Computed values

Formula  System  Method  Remark  Result
amorphous In-Ga mixed oxide with a molar In-to-Ga ratio of 1:5  In atom (bonded to 6 O; 3.34 Å from the defect) at interstitial H (charge -1; as H on metal; nearest metals Ga at 1.6 Å, In at 2.0 Å, In at 3.3 Å, Ga at 3.4 Å and Ga at 3.5 Å)  DFT (r2SCAN)  such values missed their lab check, which had only other elements; a learned potential made the glass; usually not the lowest form at this charge  quadrupole coupling C_Q of ¹¹⁵In -138 MHz; field-gradient asymmetry η 0.50
amorphous mixed oxide of indium, gallium and zinc in the atomic proportions 10:1:1  In atom (bonded to 6 O; to 5 O without the defect; 2.68 Å from the defect) at interstitial H (charge -1; as a hydroxyl; nearest metals In at 2.7 Å, In at 2.8 Å, In at 2.8 Å, In at 3.0 Å and In at 3.0 Å)  DFT (r2SCAN)  such values missed their lab check, which had only other elements; a learned potential made the glass; metals trap two of the electrons, and in HSE06 such forms are almost never as stable as charge +1; includes a lasting rearrangement of the glass  quadrupole coupling C_Q of ¹¹⁵In 231 MHz; field-gradient asymmetry η 0.67
amorphous In-Ga oxide (In:Ga = 2:1)  In atom (bonded to 6 O; 2.93 Å from the defect) at interstitial H (charge +1; as a hydroxyl; nearest metals In at 2.5 Å, Ga at 2.6 Å, In at 2.6 Å, Ga at 2.8 Å and In at 2.8 Å)  LAK on r²SCAN geometries  such values missed their lab check, which had only other elements; a learned potential made the glass  quadrupole coupling C_Q of ¹¹⁵In 137 MHz
amorphous mixed oxide of indium, gallium and zinc in the atomic proportions 2:1:3  In atom (bonded to 6 O; 2.49 Å from the defect) at interstitial H (charge +1; as a hydroxyl; nearest metals Ga at 2.4 Å, In at 2.5 Å, Zn at 2.6 Å, Zn at 2.7 Å and In at 3.2 Å)  HSE06 on r²SCAN geometries  such values missed their lab check, which had only other elements; a learned potential made the glass; includes a lasting rearrangement of the glass  quadrupole coupling C_Q of ¹¹⁵In 183 MHz